Calculated properties

| formula | system | functional | remark | result |
|---|---|---|---|---|
| Si(110) with a monolayer of H (one on each outermost Si atom) | etch step F(g) → F (on the site's neighbour Si), with the surface's Si-Si (the named bond) parted (the first reaction of F• near the Si-Si chain bond of (*Si)(*SiH)SiF2; once the site has reacted with 1 HF), lateral cell size: 1.25 nm² | HSE06-D3(BJ)//r2SCAN+rVV10 with a ωB97M-V cluster correction | not checked against measurements | relative energy of the product (separated reactants = 0) -3.08 eV |
| amorphous In-Ga-Zn oxide (In:Ga:Zn = 2:3:1) | Ga atom (bonded to 4 O; 3.35 Å from the defect) at interstitial H (charge -1; as a hydroxyl; nearest metals Zn at 2.4 Å, Zn at 2.5 Å, In at 2.6 Å, Ga at 2.9 Å and Ga at 3.3 Å) | r2SCAN | such values missed their lab check; a learned potential made the glass; metals trap two of the electrons, and in HSE06 such forms are almost never as stable as charge +1; includes a lasting rearrangement of the glass | NQCC C_Q for Ga-71 8.5 MHz; EFG tensor asymmetry 0.70 |